First-principles data

| Formula | Symmetry | System | Method | Result |
|---|---|---|---|---|
| WC-type niobium(III) nitride | - | +2.25% shear deformation between [0001] and [1-100] | DFT-PBEsol | mean NN distance 2.188 Å; shortest Nb–X distance (X in the first shell) 2.188 Å; distance from niobium to the furthest atom in its first coordination sphere 2.237 Å |
| 1T-SnSe2 | P-3m1 | +2% biaxial strain in the (0001) plane, other dimensions held | PBE+D3(BJ) | mean NN distance 2.751 Å; shortest Se–X distance (X in the first shell) 2.751 Å; distance from selenium to the furthest atom in its first coordination sphere 2.751 Å |
| Sn4Se3Te | P4mm, no. 99 | in the unit cell of Pb4Se3Te | rev-vdW-DF2 | mean NN distance 2.900 Å; mean Sn-site bond distance (CN = 6) 3.141 Å |
| WReSSe3 | - | sheet | DFT-PBEsol | mean NN distance 2.439 Å; geometric thickness (center to center of the outermost atoms) 3.441 Å; unit cell dimension a 3.169 Å; b 5.654 Å; mean Re-site bond distance (CN = 6) 2.488 Å |
| NbMo7N8 | P3m1, no. 156 | -3% strain along the [0001] axis, no transverse cell relaxation | DFT-PBE | mean NN distance 2.140 Å; shortest Mo–X distance (X in the first shell) 2.134 Å; distance from molybdenum to the furthest atom in its first coordination sphere 2.187 Å |
| D019 Ti3Ga | - | +3% shear deformation between [11-20] and [0001] | DFT-PBEsol | mean NN distance 2.755 Å; shortest Ti–X distance (X in the first shell) 2.747 Å; distance from titanium to the furthest atom in its first coordination sphere 2.884 Å |
| WSe2 (tungsten(IV) selenide) | - | two-dimensional crystal, uniaxial strain of +6% in the sheet plane, transverse to the shortest primitive vector, no Poisson relaxation | DFT-PBEsol | mean NN distance 2.540 Å; geometric thickness (center to center of the outermost atoms) 3.703 Å; shortest W–X distance (X in the first shell) 2.504 Å; distance from tungsten to the furthest atom in its first coordination sphere 2.859 Å |
| wurtzite GaN | P63mc | +1% uniaxial strain along [11-20], other dimensions held | DFT-PBE | mean NN distance 1.973 Å; shortest Ga–X distance (X in the first shell) 1.973 Å; distance from gallium to the furthest atom in its first coordination sphere 1.980 Å |
| NaAlAsI | Fmmm | +1% biaxial strain in the (010) plane, other dimensions held | DFT-PBE | mean NN distance 2.781 Å; shortest Na–X distance (X in the first shell) 3.404 Å; distance from sodium to the furthest atom in its first coordination sphere 3.552 Å |
| HfSSe | - | sheet | DFT-PBEsol | mean NN distance 2.574 Å; geometric thickness (center to center of the outermost atoms) 3.018 Å; unit cell dimension a 3.656 Å; mean Hf-site bond distance (CN = 6) 2.596 Å |
| Pb3Sn2S5 | C2/m, no. 12 | +1.12% shear deformation between [100] and [010] | DFT (r2SCAN) | mean NN distance 2.816 Å; distance from tin to the furthest atom in its first coordination sphere 3.280 Å |
| WCrS2Se2 | P3m1, no. 156 | (0001) biaxial strain, ε∥ = -3%, ε⊥ = 0 | PBE+D3(BJ) | mean NN distance 2.372 Å; shortest Cr–X distance (X in the first shell) 2.278 Å; distance from chromium to the furthest atom in its first coordination sphere 2.400 Å |
| In3Al2BN6 | P31m, no. 157 | +1% strain along the [0001] axis, no transverse cell relaxation | DFT-PBE | mean NN distance 1.837 Å; shortest Al–X distance (X in the first shell) 1.857 Å; distance from aluminum to the furthest atom in its first coordination sphere 2.060 Å |
| Sc2SSe2 | - | two-dimensional crystal | DFT-PBE | mean NN distance 2.635 Å; geometric thickness (center to center of the outermost atoms) 6.126 Å; unit cell dimension a 3.808 Å; mean Sc-site bond distance (CN = 6) 2.681 Å |
| TiMoSSe3 | P3m1 | on the lattice of TaMoSSe3 | rev-vdW-DF2 | mean NN distance 2.511 Å; mean Ti-site bond distance (CN = 6) 2.542 Å |
| WTi2VO8 | Pmmm, no. 47 | in the unit cell of WNb2VO8 | DFT-PBE | mean NN distance 1.990 Å; mean Ti-site bond distance (CN = 6) 2.030 Å |